Computed values

Q: What does MACE-MPA-0 (machine-learned potential) give for substitutional tin (site 1 of 2) in tetragonal germanium (Ge) [P4<sub>3</sub>2<sub>1</sub>2, No. 96] (1 in 48)?
A: The substitution energy is 0.29 eV.

Task: estimate the r2SCAN+rVV10 result for tantalum at the hafnium position (6-fold site) in monoclinic HfGeSiN<sub>4</sub> [Cm, No. 8] (1 in 4) (remark: doubtful: it includes the strain energy of another functional's geometry).
Answer: substitution energy 2.07 eV

Q: What does DFT-PBEsol give for palladium at the cobalt position in tetragonal LaCoIn<sub>5</sub> [P4/mmm, No. 123] (1 in 4)?
A: The substitution energy is -1.28 eV.

Q: What does hybrid DFT (HSE06) give for bromine at the boron position (site 1 of 2) in beta-molybdenum diboride [R-3m, No. 166] (1 in 16)?
A: The substitution energy is 6.26 eV.

Task: estimate the PET-OMat-S (machine-learned potential) result for germanium at the antimony position in monoclinic ZrSbSe [C2/m, No. 12] (1 in 10).
Answer: substitution energy 0.20 eV

Q: What does rev-vdW-DF2 give for Sn substituting for Sb (site 1 of 4) in Al7P2AsSb4 [R3m] (1 in 16) (remark: doubtful: it includes the strain energy of another functional's geometry)?
A: The substitution energy is 0.93 eV.

Q: What does PET-MAD-S 1.6 (machine-learned potential) give for antimony at the tin position in monoclinic YIn<sub>2</sub>SnSe<sub>4</sub> [P2/m, No. 10] (1 in 4)?
A: The substitution energy is 0.41 eV.

Task: estimate the DFT (r2SCAN) result for Zr substituting for W (site 2 of 3) in W3MoCrN5 [P3m1] (1 in 12) (remark: doubtful).
Answer: substitution energy -3.79 eV

Q: What does r2SCAN+SOC give for zinc at the platinum position in monoclinic PtPd<sub>3</sub>P [C2/m, No. 12] (1 in 6) (remark: doubtful: it includes the strain energy of another functional's geometry)?
A: The substitution energy is -0.22 eV.

Q: What does hybrid DFT (HSE06) give for Cd substituting for Ag in TiAg2 [P6/mmm] (1 in 18) (remark: doubtful: the cells may differ in a second way, such as a distortion that only some of them made, so their differences needn't come from the stated change)?
A: The substitution energy is -0.46 eV.

Task: estimate the DFT-PBEsol result for Ga substituting for Co in Co2AlSi2 [P-3m1] (1 in 12).
Answer: substitution energy 2.52 eV

Q: What does hybrid DFT (HSE06) give for gold at the magnesium position (site 2 of 2) in orthorhombic magnesium monosulfide (MgS) [Pmmn, No. 59] (1 in 24)?
A: The substitution energy is 4.29 eV.

Task: estimate the hybrid DFT (HSE06) result for tin at the gallium position in tetragonal Mg<sub>2</sub>AgGaTe<sub>4</sub> [I-42m, No. 121] (1 in 4) (remark: doubtful: it includes the strain energy of another functional's geometry).
Answer: substitution energy 1.36 eV

Task: estimate the DFT (LDA) result for iron at the tin position (7-fold site) in cubic Ru<sub>3</sub>Sn<sub>7</sub> [Im-3m, No. 229] (1 in 28) (remark: doubtful: it includes the strain energy of another functional's geometry).
Answer: substitution energy 2.17 eV

Task: estimate the SevenNet-l3i5 (machine-learned potential) result for zirconium at the tantalum position in rhombohedral TaWCo<sub>9</sub>Cu [R3m, No. 160] (1 in 4).
Answer: substitution energy 0.33 eV

Q: What does DFT (r2SCAN) give for gold at the mercury position in trigonal Mg<sub>3</sub>Cd<sub>2</sub>HgS<sub>6</sub> [P3m1, No. 156] (1 in 4)?
A: The substitution energy is 1.32 eV.

Q: What does AM05 give for Bi substituting for Se (site 1 of 3) in Cu3SbSe4 [Pmn21] (1 in 16) (remark: doubtful: it includes the strain energy of another functional's geometry)?
A: The substitution energy is 0.96 eV.

Q: What does hybrid DFT (HSE06) give for silver at the palladium position in monoclinic MgPt<sub>5</sub>Pd<sub>2</sub> [C2/m, No. 12] (1 in 8)?
A: The substitution energy is 0.20 eV.

Q: What does SOGGA give for molybdenum at the tantalum position in tetragonal tantalum monophosphide (TaP) [I4<sub>1</sub>md, No. 109] (1 in 18)?
A: The substitution energy is 0.61 eV.

Q: What does PET-OMat-S (machine-learned potential) give for sulfur at the selenium position in hexagonal scandium monoselenide (ScSe) [P-6m2, No. 187] (1 in 18)?
A: The substitution energy is -0.35 eV.

Q: What does PET-OMat-S (machine-learned potential) give for boron at the zinc position (site 2 of 3) in trigonal CdHg<sub>2</sub>Zn<sub>3</sub>S<sub>6</sub> [P3m1, No. 156] (1 in 9)?
A: The substitution energy is 2.83 eV.

Q: What does PET-OMat-S (machine-learned potential) give for zinc at the nickel position in hexagonal Zr<sub>5</sub>NiSb<sub>3</sub> [P6<sub>3</sub>/mcm, No. 193] (1 in 4)?
A: The substitution energy is 0.07 eV.

Q: What does PBEsol+D3(BJ) give for cadmium at the copper position in stannite Cu<sub>2</sub>HgGeS<sub>4</sub> (1 in 8) (remark: doubtful: it includes the strain energy of another functional's geometry)?
A: The substitution energy is 0.52 eV.

Q: What does DFT (r2SCAN) give for hafnium at the titanium position in trigonal TiRhZn [P-3m1, No. 164] (1 in 12)?
A: The substitution energy is 0.06 eV.